formula; space group; system; method; remark; result
cobalt monosilicide; P213; N atoms dispersed at random in the lattice interstices, c = 6.2/100 per lattice site, FM starting guess, static ions, averaged over current directions; PBEsol + Kubo-Greenwood; "not checked against measurements; unreliable and perhaps mostly an artifact, as the method gives even the perfect crystal a sizable resistivity; the host has few or slow carriers, so it may be off severalfold"; "residual electrical resistivity of the up-spin subband alone (initial moments taken as spin up) 800 μΩ·cm; ρ0↓ (↓ = spin antiparallel to the starting moments) 800 μΩ·cm"
amorphous GeS2; -; one Xe atom, at one cell's bottleneck, centred 2.1 Å from the nearest atom of the undisturbed glass, closest contact Xe to S 3.35 Å; r2SCAN+rVV10; "not checked against measurements; a learned potential made the glass; bonds of the glass change; the top is approximate, as no saddle converged"; "activation energy of permeability (peak of the lowest-barrier path across the glass, gas-phase reference) 0.90 eV; energy barrier for diffusion along the easiest path through the glass (highest point minus lowest-energy site) 1.07 eV; ZPE-corrected minus uncorrected permeation barrier 0.01 eV"
cubic yttria; -; N_{O}, charge +2, C1 symmetry, local vibrational mode: the only one, mainly a stretch of O-N; DFT (r2SCAN); -; "fraction of the mode's kinetic energy localized on the defect's N atom 0.55; fraction of the mode's kinetic energy on one O atom 1.39 Å from the defect N atom 0.45; angle of the mode eigenvector to a ⟨110⟩ axis at the defect's nitrogen atom 7 °"
4H-SiC (space group P6₃mc) with 1.56% of the Si atoms replaced by Mn (7.6×10²⁰ cm⁻³); -; charge-neutral periodic doping, quasicubic site bonded to 4 carbon atoms, cell fixed to the undoped r2SCAN lattice, dopant site symmetry 3m, no spin-orbit interaction; DFT (r2SCAN); "not checked against measurements; another form is close in energy, and other methods may prefer it"; "valence-band shift ΔEv relative to the undoped crystal, aligned at the host cores -0.065 eV; Bloch character retained by the valence band edge 88 %; Mn contribution to the valence band maximum 1.3 %; difference in valence band edge energy between spin channels (minority minus majority) 0.027 eV; ΔE_CBM (doped minus undoped, host cores aligned) -0.042 eV; band-unfolding weight of the CBM state 51 %"
product complex (PC) for ScHBr2 + H2 → ScH2Br + HBr (protolysis, gas phase); -; singlet state; ωB97M-V//ωB97X-D3(BJ); not checked against measurements; relative enthalpy at 298 K (vs. separated reactants) 160.2 kJ mol⁻¹
Si4O5N2 on (001) silicon; -; "O atom (bonded to 2 Si at 1.61 to 1.67 Å with an angle of 168°; 4.8 Å from the defect's centre; 0.5 Å into the amorphous Si4O5N2 from the interface) at an O vacancy with added H (charge -1; 2.1 Å into the amorphous Si4O5N2 from the interface) in a stack"; PBEsol ΔSCF on HSE06 geometries; "atoms' shifts narrowly missed their lab check; one small model of the interface"; "ΔBE(O 1s) vs. the interior mean of defect-free amorphous Si4O5N2 -1.17 eV; initial-state (IS) core-level shift ΔEIS of O 1s, with the mean binding energy inside the defect-free amorphous Si4O5N2 taken as zero -0.30 eV; screening contribution to the O 1s binding-energy shift with respect to the average inside the a-Si4O5N2 without the defect -0.87 eV"
the reaction WOF4* → WF4* + O* on Si-terminated tetragonal WSi2(112) precovered with 14.5 Si per nm²; -; 1.24 nm² cell; harmonic transition-state theory on RPBE//rev-vdW-DF2; "the search may have missed a lower arrangement of the layer; only an estimate, as no saddle converged; may be too fast, as any rise to the separated fragments isn't counted"; log10 of the fraction of gas-phase collisions with the surface that lead to reaction at 300 °C -13.2
surface reaction SiH2C(CH3)(NCH3)2_ads → SiHC(CH3)(NCH3)2_ads + H_ads on NiSi(010) terminated by both Ni and Si atoms (axis convention b < a < c); -; -; rev-vdW-DF2; -; "length of the breaking Si-H bond in the transition state 2.36 Å; ν_imag of the transition state (magnitude, slab frozen) 569 cm-1; net adsorbate charge at the transition state from Bader analysis -1.21 e; ZPE correction to the forward barrier -0.08 eV"
Mo Σ5 (001) twist GB (bcc) with Y; -; one solute per 0.99 nm² of boundary area; DFT (r2SCAN); not checked against measurements; FS segregation energy with the solute in its most stable site on either fracture surface, substitutional site in bulk Mo as zero (negative = bound) -3.62 eV
F-substituted 2H-WSe2 (P63/mmc, 1% of Se replaced, N_F = 3.2×10²⁰ cm⁻³); -; bulk layered crystal, periodic array of neutral dopants, at the undoped r2SCAN+rVV10 lattice, site symmetry m; r2SCAN+rVV10; "not checked against measurements; another form is close in energy, and other methods may prefer it"; "mean bond distance between the fluorine atom and its first neighbours 2.369 Å; distance from F to its closest neighboring atom 2.167 Å; maximum F–ligand bond length 2.772 Å; F off-center displacement 0.50 Å; net magnetisation per impurity atom 1 Bohr magnetons; average first-shell distance around the replaced atom in the undoped lattice 2.533 Å"
alpha-germanium; -; C_{Ge}–S_{Ge} complex, total magnetic moment 1 μB for q = +1 and 0 μB for q = 0; DFT (r2SCAN); such values missed their lab check; emission bandwidth at 0 K for electron capture by a center of charge +1 0.10 eV
a-InGaZnO (In:Ga:Zn = 2:3:1); -; "Ga atom (with a share of the trapped electrons; neighbours O at 1.88, 1.90 and 2.01 Å; nearest metal Ga at 2.64 Å; 1.57 Å from the defect) at an O vacancy (charge 0; the missing O was bonded to 1 In and 2 Ga; nearest metals Ga at 1.6 Å, Ga at 1.6 Å, In at 2.3 Å, Ga at 3.5 Å and Ga at 3.8 Å)"; DFT (r2SCAN); a learned potential made the glass; increase in s-electron count within the atomic sphere relative to the same atom without the defect 0.09
gaseous isocyanic acid (HNCO); -; N atom (bonded to H and C), isolated molecular species; CCSD(T) with a fixed core hole on r2SCAN+rVV10 geometries; -; ΔBE(N 1s) vs. gas-phase NH3 (reference N bonded to 3 H) 0.82 eV
gaseous Pd(OH)(hfac); -; name: (hexafluoroacetylacetonato)(hydroxo)palladium; binary-encounter-Bethe (BEB) theory on G0W0 levels//ωB97X-D3(BJ); not checked against measurements; "electron-impact ionization rate constant (Maxwellian EEDF, Te = 2 eV) 3.3e-16 m³/s; electron-impact ionization rate constant (Maxwellian EEDF, Te = 3 eV) 3e-15 m³/s; electron-impact ionization rate constant (Maxwellian EEDF, Te = 5 eV) 2.2e-14 m³/s; electron-impact ionization rate constant (Maxwellian EEDF, Te = 10 eV) 1.3e-13 m³/s"
InAlP2 (space group P-4m2) with 12.5% of the In atoms replaced by C (1.4×10²¹ cm⁻³); -; ordered alloy, charge-neutral dopants repeated periodically, cell at the pristine-host r2SCAN lattice, dopant site symmetry m (Cs), spin-orbit omitted; LAK on r2SCAN geometries; "not checked against measurements; another form is close in energy, and other methods may prefer it"; "doping-induced shift of the lowest level of the split valence band edge (majority spin) -0.175 eV; weight of the valence band maximum (VBM) state in its lowest split level, majority spin 10 %; doping-induced energy shift of the second-lowest VBM sublevel, majority spin -0.019 eV; spectral weight of the second-lowest-energy component of the split valence band maximum in the majority-spin channel 39 %; doping shift of level 3 (counted upward in energy) of the split VBM, majority spin 0.256 eV; majority-spin weight of the third-lowest level split from the VBM 11 %"
Ga-site vacancy close to the interface of SiO2 on the polar GaN faces; -; in GaN, 5.9 Å from interface 1 (GaN (0001), Ga face, against SiO2), 4 N neighbours; hybrid DFT (HSE06); "one site in one model; the defect moves or rebonds away from this site"; "net spin moment, q = +2 1 Bohr magnetons; shortest N-N distance across the vacancy in charge state +2 1.43 Å; largest Hirshfeld atomic magnetic moment, on N, in charge state +2 0.42 Bohr magnetons"
wurtzite gallium nitride; -; Mg_{Ga}–Zn_{Ga} complex, minimum-energy configuration at every charge state; hybrid DFT (HSE06); not checked against measurements; "relaxation volume of the defect with charge -1, electron chemical potential at the VBM 5.2 Å^3; relaxation volume for q = -1, EF at the CBM -0.9 Å^3; gradient of formation energy against tensile biaxial strain, (001) plane, charge -1, p-type limit (EF at VBM) -51 meV/%; dE_f/dε for uniaxial stress ∥ [100] (ε > 0 in tension, q = -1, EF = E_VBM, min. over orientations) -41 meV/%; max ∂E_form/∂ε for [100] uniaxial stress, tension positive, maximum taken over orientations, charge state q = -1, εF = VBM 24 meV/%"
a-InGaZnO (In:Ga:Zn = 1:3:6); -; "O atom (bonded to 2 Ga and 1 Zn; 2.75 Å from the defect) at an O vacancy (charge 0; the missing O was bonded to 1 In, 1 Ga and 2 Zn; nearest metals In at 1.6 Å, Ga at 1.9 Å, Zn at 2.1 Å, Zn at 2.1 Å and Zn at 3.5 Å)"; DFT (r2SCAN); "not checked against measurements; a learned potential made the glass; with the core hole its sign may differ"; "O 1s binding energy shift in the initial-state approximation, relative to the O mean in the pristine film 0.11 eV; change in the atom's initial-state O 1s binding energy on introducing the defect 0.04 eV"
MoP; P-6m2; O trapped at a vacancy of Mo, O next to 2 Mo and 4 P, including the vacancy's formation, O taken from H2O with release of H2, removed Mo referred to the pure element; PBEsol on rescaled r2SCAN geometries; not checked against measurements; "solution energy without ZPE correction 4.25 eV; ZPE-corrected solution energy (ZPE from r2SCAN) 4.02 eV"
amorphous In-Ga oxide (In:Ga = 1:5); -; "O atom (bonded to 3 Ga; 3.60 Å from the defect) at an O vacancy (charge +2; the missing O was bonded to 1 In and 2 Ga; nearest metals In at 2.3 Å, Ga at 2.5 Å, Ga at 2.9 Å, Ga at 3.1 Å and Ga at 3.3 Å)"; DFT (r2SCAN); "not checked against measurements; a learned potential made the glass; includes a lasting rearrangement of the glass; without the cell's charged background, about 0.2 eV higher per unit of positive charge; with the core hole its sign may differ"; "O 1s binding energy shift in the initial-state approximation, relative to the O mean in the pristine film 0.29 eV; change in the atom's initial-state O 1s binding energy on introducing the defect -0.02 eV"
Si0.5Ge0.5(100)(2×1) with one Cl per dimer atom; -; "etch step H(g) → H (on the site's own Ge), with the surface's Ge-Si and Ge-Cl parted, and Si-Cl formed (the first reaction of H• near the Ge-Si back bond of (*Si)GeCl3; once the site has reacted with 2 Cl2), site with one Ge atom initially bonded to three Cl (2.17, 2.17, 2.17 Å) and one Si (2.52 Å), 1.22 nm² surface cell"; transition-state theory on r2SCAN+rVV10; "this method missed its lab check on barriers; another bond may react more easily; includes the strain of a crowded layer; one random arrangement of the alloy; semilocal DFT tends to lower or remove radicals' barriers; the path was followed in a higher electronic state"; "log10 of the gas-surface reaction rate per open site in s⁻¹ at 1 Torr and 25 °C, gas phase as the initial state 1.4; log10 of the gas-surface reaction rate per open site in s⁻¹ at 1 Torr and 250 °C, gas phase as the initial state 2.9; log10 of the gas-surface reaction rate per open site in s⁻¹ at 1 Torr and 600 °C, gas phase as the initial state 3.8"
SiMe3(NMe2) adsorbed on fluorinated hexagonal La2O3(0001), with 15.0 F per nm²; -; coverage 0.83 per nm², intact; r2SCAN+rVV10; "one of several forms of this termination; the surface is metastable, as it has a lower form"; "minimum N-La distance between adsorbate N and surface La 2.76 Å; largest change in Si-N bond length on adsorption 0.062 Å; largest change in C-N bond length on adsorption 0.031 Å; largest change in C-H bond length on adsorption -0.010 Å"
Sn diffusion in bulk fcc Rh; -; -; RPBE; the same calculation in r2SCAN missed its lab check; Em(Sn_Rh–V_Rh) 1.77 eV
interstitial In near the interface of amorphous HfO2 on amorphous InGaZn4O7; -; 0.4 Å into the amorphous HfO2 from interface 1, bonded to 4 O at charge +3, bonded to 3 O at charge +1; hybrid DFT (HSE06); "one site in one model; one charge is only metastable; includes a wider rearrangement of the stack; the defect moves or rebonds away from this site; not converged with the cell's size; this method missed its lab check"; "(+2/+1) charge transition level above the a-InGaZn4O7 VBM 2.52 eV; (+2/+1) charge transition level below the CBM of amorphous InGaZn4O7 -0.05 eV; (+2/+1) charge transition level above the a-HfO2 VBM 2.24 eV; (+2/+1) charge transition level below the CBM of amorphous HfO2 3.32 eV"